Computed values

formula  symmetry  functional  result
Ag6CrSiO8  I41/amd  r2SCAN  Vzz(Cr) 1.47 ×10²¹ V/m²; EFG asymmetry (Cr) 0.00; Cr quadrupolar coupling constant CQ (absolute value) 5.32 MHz; highest NQR transition frequency for Cr 2.66 MHz; Vzz(Si) -0.13 ×10²¹ V/m²; EFG asymmetry (Si) 0.00
KSmP2S7  P21/c  r2SCAN  Vzz(K) 0.37 ×10²¹ V/m²; EFG asymmetry (K) 0.96; K quadrupolar coupling constant CQ (absolute value) 0.533 MHz; highest NQR transition frequency for K 0.305 MHz
YCuSnTe2Se  Cmcm  r2SCAN+rVV10  Vzz(Y) -3.30 ×10²¹ V/m²; EFG asymmetry (Y) 0.16; Vzz(Cu) -0.52 ×10²¹ V/m²; EFG asymmetry (Cu) 0.94; Cu quadrupolar coupling constant CQ (absolute value) 2.79 MHz; highest NQR transition frequency for Cu 1.59 MHz
GaHf4S8 (gallium hafnium sulfide)  F-43m  r2SCAN  Vzz(Ga) 0.00 ×10²¹ V/m²; Vzz(Hf) 2.40 ×10²¹ V/m²; EFG asymmetry (Hf) 0.00; Hf quadrupolar coupling constant CQ (absolute value) 196 MHz; highest NQR transition frequency for Hf 41.9 MHz
C11H13ClF3N3O4S3  Cc  r2SCAN+rVV10  Vzz(Cl) 36.1 ×10²¹ V/m²; EFG asymmetry (Cl) 0.14; Cl quadrupolar coupling constant CQ (absolute value) 71.4 MHz; highest NQR transition frequency for Cl 35.8 MHz
C5H9FN2O3  P212121  r2SCAN+rVV10  Vzz(F) 27.9 ×10²¹ V/m²; EFG asymmetry (F) 0.04
Fe6Ga2Al intermetallic  C2/m  r2SCAN  Vzz(Ga) -2.20 ×10²¹ V/m²; EFG asymmetry (Ga) 0.22; Ga quadrupolar coupling constant CQ (absolute value) 9.08 MHz; highest NQR transition frequency for Ga 4.58 MHz; Vzz(Al) -2.05 ×10²¹ V/m²; EFG asymmetry (Al) 0.23
La4Rh intermetallic  I41/amd  r2SCAN  Vzz(La) 7.58 ×10²¹ V/m²; EFG asymmetry (La) 0.45; La quadrupolar coupling constant CQ (absolute value) 37.8 MHz; highest NQR transition frequency for La 7.92 MHz; Vzz(Rh) -23.8 ×10²¹ V/m²; EFG asymmetry (Rh) 0.00
LiYb2F7 (lithium ytterbium fluoride)  Cmm2  r2SCAN  Vzz(Li) 0.33 ×10²¹ V/m²; EFG asymmetry (Li) 0.06; Li quadrupolar coupling constant CQ (absolute value) 0.323 MHz; highest NQR transition frequency for Li 0.162 MHz
BaRh2In2 intermetallic  I4/mmm  r2SCAN  Vzz(In) 1.93 ×10²¹ V/m²; EFG asymmetry (In) 0.00; In quadrupolar coupling constant CQ (absolute value) 36.0 MHz; highest NQR transition frequency for In 5.99 MHz
Y3Mg3RhGa2 intermetallic  P-62m  r2SCAN  Vzz(Rh) -1.16 ×10²¹ V/m²; EFG asymmetry (Rh) 0.00; Vzz(Ga) -3.71 ×10²¹ V/m²; EFG asymmetry (Ga) 0.00; Ga quadrupolar coupling constant CQ (absolute value) 15.3 MHz; highest NQR transition frequency for Ga 7.66 MHz
PdSe  P42/m  r2SCAN  Vzz(Se) -9.09 ×10²¹ V/m²; EFG asymmetry (Se) 0.41
Sc12Pd6Bi  Im-3  r2SCAN  Vzz(Sc) -2.00 ×10²¹ V/m²; EFG asymmetry (Sc) 0.66; Sc quadrupolar coupling constant CQ (absolute value) 10.6 MHz; highest NQR transition frequency for Sc 2.17 MHz; Vzz(Pd) -18.9 ×10²¹ V/m²; EFG asymmetry (Pd) 0.83
C19H10ClNO4  Cc  r2SCAN+rVV10  Vzz(N) -7.16 ×10²¹ V/m²; EFG asymmetry (N) 0.48; N quadrupolar coupling constant CQ (absolute value) 3.54 MHz; highest NQR transition frequency for N 3.08 MHz; Vzz(Cl) 35.2 ×10²¹ V/m²; EFG asymmetry (Cl) 0.20
Ba8IrF2 (barium iridium fluoride)  C2/m  r2SCAN+rVV10  Vzz(F) 0.35 ×10²¹ V/m²; EFG asymmetry (F) 0.01
Ni5RhGa2 intermetallic  Pbam  r2SCAN  Vzz(Rh) -6.59 ×10²¹ V/m²; EFG asymmetry (Rh) 0.33; Vzz(Ga) 1.78 ×10²¹ V/m²; EFG asymmetry (Ga) 0.44; Ga quadrupolar coupling constant CQ (absolute value) 7.37 MHz; highest NQR transition frequency for Ga 3.80 MHz